DFT results

BaTiP2O8 (P-3) / HSE06 / calculated band gap 4.54 eV [expt.: BaTiP2O8 (phase not stated): band gap 3.8 eV (298 K)]
WMoSTe3 (P21/m) / r2SCAN+rVV10 / calculated band gap 0.75 eV
Sc4Ir3 (R-3m), (0001) surface, 21.9 Å film / HSE12s / calculated band gap 0.00 eV
Hf3Zr2C2N3 (I4mm), (1 1 0) surface, slab thickness = 4.6 Å / HSE06 / calculated band gap 0.00 eV
Zn2In2O5 (R3m) / r2SCAN+D3(BJ)-ATM / calculated band gap 1.32 eV [expt.: Zn2In2O5 (phase not stated): band gap 2.8 eV (n-type conducting)]
Hf2WGa2 (P4/mbm) / r2SCAN / calculated band gap 0.00 eV
ZrIrSi (Pnma), (1 0 0) surface, slab thickness = 6.5 Å / HSE06 / calculated band gap 0.00 eV [expt.: bulk ZrIrSi (C37 (Co2Si type), Pnma): band gap 0 eV (a metal, no gap)]
PdCu2Au2 (C2/m) / r2SCAN / calculated band gap 0.00 eV
LaIrSbO (P4/nmm), (1 0 0) surface, slab thickness = 8.4 Å / HSE06 / calculated band gap 0.00 eV
MgAl2GeO6 (C2/c) / HISS / calculated band gap 5.57 eV
YCuS2 (P3m1), (11-20) surface, slab thickness = 3.9 Å / MS1 / calculated band gap 2.25 eV
SrLa4 (I4/mmm), (1 1 0) surface, slab thickness = 7.8 Å / optB88-vdW / calculated band gap 0.00 eV
GeAsSe (C2/m) / HSE06+D3 / calculated band gap 1.20 eV
KScSe2 (P-3m1) / r2SCAN / calculated band gap 1.78 eV
YAgS2 (C2), (100) surface, 16.6 Å film / HSE06 / calculated band gap 2.57 eV
Cs2Hg3Ge2S8 (P-1), (1 1 0) surface, slab thickness = 8.0 Å / HSE06 / calculated band gap 2.94 eV
Sr2Pd2Ga (Fdd2) / HSE06 / calculated band gap 0.00 eV
MoCoNiSi3 (Pm) / r2SCAN / calculated band gap 0.00 eV
Y2TaNbN4O2 (Pm) / HSE06 / calculated band gap 3.40 eV
InAl3P3As (Cm) / HSE06 / calculated band gap 2.17 eV
BeCN2 (I-4m2), (1 0 0) surface, slab thickness = 5.9 Å / HISS / calculated band gap 6.14 eV
MgZr2Au3, thin (101)-oriented layer, ~12 Å thick ({301} of the parent tetragonal lattice), outermost Au replaced by Cu / HISS / calculated band gap 0.00 eV
Mg4CuO5 (I4/mmm), (110) surface, 8.4 Å film / LDA / calculated band gap 0.00 eV
RhNi3Se8 (P-3m1), sheet, 1 layer / LDA / calculated band gap 0.00 eV